Simulation summary

Formula	Case	Theory	Remark	Result
amorphous HfO<sub>2</sub> with 6.7 OH/nm²	reaction O-H* + Mo(NtBu)2(NMe2)2 → O-Mo(NtBu)(NHtBu)(NMe2)2* (Mo(NtBu)2(NMe2)2 = bis(tert-butylimido)bis(dimethylamido)molybdenum), 2.39 nm² supercell	optB88-vdW//r²SCAN+rVV10	not checked against measurements; one patch of a glass that a learned potential made	reaction energy (from the separated reactants to the adsorbed products) -2.08 eV
amorphous SiO<sub>2</sub> with 4.1 OH/nm²	reaction C8H11O2Si* + H2O → C8H12O3Si + H* at a full inhibitor layer of trimethoxy(phenyl)silane (bound by SiPh(OMe)3 + H* → SiC8H11O2* + CH4O; 2.1 per nm²), surface cell area 1.45 nm², p = 10 Pa	transition-state theory on rev-vdW-DF2//r²SCAN+rVV10	r2SCAN+rVV10 missed its lab check on layers' densities and losses; one patch of a glass that a learned potential made; the slab has a lower form	Arrhenius activation energy of desorption of the gaseous product (250 °C) 0.71 eV; log10 of the rate constant of desorption of the gaseous product in s⁻¹ (250 °C) 12.1
bare Cu(111)	reaction Ru(tmm)(CO)3 → Ru(tmm)(CO)2* + CO* (Ru(tmm)(CO)3 = tricarbonyl(trimethylenemethane)ruthenium) at a full inhibitor layer of isopropanol (bound by iPrOH → C3H7O* + ½ H2; 3.4 per nm²), less one molecule per cell,, 1.48 nm² cell, gas at 10 Pa	transition-state theory on r²SCAN+rVV10	not checked against measurements; from a constrained structure, not a true saddle; the inhibitors move aside, over an unknown barrier; the top may be a constrained point on the way into the layer; with estimated vibrations	Arrhenius activation energy of the reaction from the adsorbed state (250 °C) 0.49 eV; log10 of the prefactor of the reaction from the adsorbed state in s⁻¹ (250 °C) 12.6; log10 of the rate constant of the reaction from the adsorbed state in s⁻¹ (250 °C) 7.8; log10 of the reverse rate constant in s⁻¹ (250 °C) 2.1; log10 of the forward rate per site in s⁻¹, ignoring the reverse reaction (250 °C) -2.5
Ru(0001) precovered with one monolayer of H in threefold fcc hollows	inhibitor layer of butanethiol (bound by BuSH → C4H9S* + ½ H2), 1.57 nm² supercell	optB88-vdW//r²SCAN+rVV10	r2SCAN+rVV10 missed its lab check on layers' densities and losses; the full layer is unfavourable at 200 °C and 100 Pa; this layer may not form	saturation coverage (until sites run out or further molecules gain over 0.5 eV less than the first) 5.1 molecules per nm²
clean (110) facet of W	reaction C8H18O3P* → C8H18O2P* + O* at a full inhibitor layer of octylphosphonic acid (bound by OctPO3H2 → PC8H18O3* + ½ H2; 5.4 per nm²), 1.48 nm² supercell	transition-state theory on r²SCAN+rVV10	this method missed its lab check on layers' densities and losses; an unconfirmed saddle; the saddle covers only part of the step; with estimated vibrations	Arrhenius activation energy of the forward reaction (250 °C) 0.97 eV; log10 of the prefactor of the forward reaction in s⁻¹ (250 °C) 13.5; log10 of the rate constant of the forward reaction in s⁻¹ (250 °C) 4.1; log10 of the forward rate per site in s⁻¹, ignoring the reverse reaction (250 °C) 4.1
pristine (100) surface of TiN	reaction [C6H6N]* + Mo(CO)6 → [C6H6N]Mo(CO)5* + CO at a full inhibitor layer of aniline (bound by aniline → C6H6N* + ½ H2; 4.5 per nm²), less one molecule per cell,, 1.78 nm² supercell	r²SCAN+rVV10	-	reacting Mo-N distance at the transition state 2.84 Å; reacting Mo-C distance at the transition state 2.80 Å